Computed values

| crystal | space group | method | calculated bandgap energy [eV] |
|---|---|---|---|
| Pd2Ni3In3 | P-62m | MGGAC | 0.00 |
| CdZn4S3Te2 | Imm2, no. 44 | r²SCAN | 1.12 |
| Mo2TiSe6 | C2/m, no. 12 | HSE | 0.00 |
| SnPt2SSe5 | P3m1, no. 156 | vdW-DF-cx | 0.00 |